1. double perovskite Ba2ScTaO6 (space group Fm-3m): an optimally tuned hybrid (PBE-based, with a spin-orbit correction) computed excess of the least direct gap over the band gap, by the optimally tuned hybrid 0.00 eV
2. monoclinic MgZn2(CO3)3 (space group C2/c): an optimally tuned hybrid (PBE-based, with a spin-orbit correction) computed excess of the least direct gap over the band gap, by the optimally tuned hybrid 0.28 eV
3. NaVO3·H2O (space group Pna21): an optimally tuned hybrid (PBE-based) computed excess of the least direct gap over the band gap, by the optimally tuned hybrid 0.15 eV, tuned share of exact exchange at short range 21.2 %, spread of the Wannier function that it's tuned on 1.11 Å²
4. Li3AgTe2 (space group Cmcm): an optimally tuned hybrid (PBE-based, with a spin-orbit correction) computed excess of the least direct gap over the band gap, by the optimally tuned hybrid 0.00 eV
5. tetragonal MgZnO2 (space group P4/mmm): an optimally tuned hybrid (PBE-based, with a spin-orbit correction) computed excess of the least direct gap over the band gap, by the optimally tuned hybrid 1.19 eV
6. orthorhombic Mo3O2S7 (space group Amm2): an optimally tuned hybrid (PBE-based, with a spin-orbit correction) computed excess of the least direct gap over the band gap, by the optimally tuned hybrid 0.02 eV
7. trigonal SrBi2O6 (space group P-31m): an optimally tuned hybrid (PBE-based, with a spin-orbit correction) computed excess of the least direct gap over the band gap, by the optimally tuned hybrid 0.15 eV
8. trigonal LaAgTe2 (space group P3m1): an optimally tuned hybrid (PBE-based, with a spin-orbit correction) computed excess of the least direct gap over the band gap, by the optimally tuned hybrid 0.53 eV
9. cubic Mg2OsH6 (space group Fm-3m): an optimally tuned hybrid (PBE-based, with a spin-orbit correction) computed excess of the least direct gap over the band gap, by the optimally tuned hybrid 0.01 eV
10. BiB3O6 (space group R-3): an optimally tuned hybrid (PBE-based, with a spin-orbit correction) computed excess of the least direct gap over the band gap, by the optimally tuned hybrid 0.05 eV
11. orthorhombic YGaGeO5 (space group Pbam): an optimally tuned hybrid (PBE-based, with a spin-orbit correction) computed excess of the least direct gap over the band gap, by the optimally tuned hybrid 0.01 eV
12. orthorhombic K2ZnO2 (space group Ibam): an optimally tuned hybrid (PBE-based, with a spin-orbit correction) computed excess of the least direct gap over the band gap, by the optimally tuned hybrid 0.00 eV
13. Na4P4O8N4H4·2H2O (space group C2/c): an optimally tuned hybrid (PBE-based) computed excess of the least direct gap over the band gap, by the optimally tuned hybrid 0.00 eV, tuned share of exact exchange at short range 33.1 %, spread of the Wannier function that it's tuned on 1.39 Å²
14. trigonal TlSbO3 (space group P-31m): an optimally tuned hybrid (PBE-based, with a spin-orbit correction) computed excess of the least direct gap over the band gap, by the optimally tuned hybrid 0.29 eV
15. tetragonal Ta9O21(AsO4) (space group I-4): an optimally tuned hybrid (PBE-based, with a spin-orbit correction) computed excess of the least direct gap over the band gap, by the optimally tuned hybrid 0.03 eV
16. orthorhombic Sn2TeO7 (space group C2221): an optimally tuned hybrid (PBE-based, with a spin-orbit correction) computed excess of the least direct gap over the band gap, by the optimally tuned hybrid 0.22 eV
17. tetragonal Ba3Sc2O5I2 (space group I4/mmm): an optimally tuned hybrid (PBE-based, with a spin-orbit correction) computed excess of the least direct gap over the band gap, by the optimally tuned hybrid 0.01 eV